* zinc(II) oxide (ZnO), Cu atom occupying a Zn lattice site adjacent to a N atom occupying an O lattice site (CuZn–NO), charge 0, spin 1, about C1 symmetry, nucleus: Zn with 3 O at 1.96 Å and 1 N at 2.06 Å, 3.16 Å from the atom with the most spin: HSE06 quadrupole coupling eQVzz/h of ⁶⁷Zn 16.8 MHz, field-gradient asymmetry η 0.25, net spin on the atom (in its Voronoi cell) 0.059 electrons, net s spin on the atom (in its PAW sphere) 0.003 electrons, net p spin on the atom (in its PAW sphere) 0.027 electrons, net d spin on the atom (in its PAW sphere) 0.030 electrons
* indium gallium zinc oxide (InGaZnO4) (P2/m), W atom occupying an In lattice site adjacent to the Ga vacancy (WIn–VGa), Ga and Zn ordered in rows, charge +1, spin 1/2, on the In site with 6 O at a mean 2.19 Å, about C1 symmetry, nucleus: Zn with 4 O at 1.95 to 2.00 Å, 1.96 Å from the atom with the most spin: HSE06 (remark: not fully relaxed) quadrupole coupling eQVzz/h of ⁶⁷Zn -8.33 MHz, field-gradient asymmetry η 0.88, net spin on the atom (in its Voronoi cell) 0.009 electrons, net s spin on the atom (in its PAW sphere) -0.005 electrons, net p spin on the atom (in its PAW sphere) -0.005 electrons, net d spin on the atom (in its PAW sphere) 0.017 electrons
* elemental silicon (Si), substitutional Ga impurity adjacent to a substitutional Zn impurity (GaSi–ZnSi), charge 0, spin 1/2, about Cs symmetry, nucleus: Zn with 3 Si at 2.32 to 2.40 Å, part of the defect, 2.39 Å from the atom with the most spin: HSE06 (remark: probably depends on the cell's size) quadrupole coupling eQVzz/h of ⁶⁷Zn 57.1 MHz, field-gradient asymmetry η 0.64, net spin on the atom (in its Voronoi cell) 0.098 electrons, net s spin on the atom (in its PAW sphere) -0.003 electrons, net p spin on the atom (in its PAW sphere) 0.052 electrons, net d spin on the atom (in its PAW sphere) 0.007 electrons
* 4H-carborundum, Zn atom occupying a Si lattice site (ZnSi), 4H polytype, charge +1, spin 3/2, on the hexagonal site of Si, about C3v symmetry, nucleus: Zn with 4 C at 2.06 to 2.08 Å, part of the defect, 2.06 Å from the atom with the most spin: HSE06 quadrupole coupling eQVzz/h of ⁶⁷Zn 2.08 MHz, field-gradient asymmetry η 0.00, net spin on the atom (in its Voronoi cell) 0.228 electrons, net s spin on the atom (in its PAW sphere) -0.028 electrons, net p spin on the atom (in its PAW sphere) 0.178 electrons, net d spin on the atom (in its PAW sphere) 0.075 electrons